Simulation summary

r²SCAN with the RPA's correction run on Hf2Ga3Al (space group Cmmm), neutral Hf vacancy finished: RPA-corrected E_f(V_Hf) = 2.30 eV